Task: estimate the HSE06 ΔSCF on r²SCAN geometries result for an O atom (neighbours Zn at 1.92 Å (which has 4 O), Zn at 2.02 Å (5 O), In at 2.15 Å (5 O), In at 2.23 Å (6 O)) in amorphous indium-zinc oxide (2:1 In:Zn) (quenched sample no. 7, free of defects) (remark: not checked against measurements; a learned potential made the glass).
Answer: XPS chemical shift ΔEb of the O 1s level relative to its mean in the defect-free film 0.37 eV

Q: What does DFT-HSE06 give for an As vacancy with extra N near the As-terminated GaAs(001)/Al2O3 interface (depth 0.7 Å in the GaAs, upper As-terminated (001) face against Al2O3, interface 1) (remark: one site in one model)?
A: The M_tot (spin) for charge state +1 is 1 μ_B, the nearest-neighbor distance of the N atom, to Al, charge state +1 is 1.840 Å, the IAO partial charge on N (charge state +1) is -1.02 e and the Hirshfeld spin on the main spin-bearing atom, As, q = +1 is 0.68 μ_B.